Computed values

Task: estimate the r²SCAN result for KSrCoH6 in #216.
Answer: formation energy -0.47 eV per atom